Cs₂YbCl₄ (space group #139) by HSE -> cell volume per atom 37.1 Å³ per atom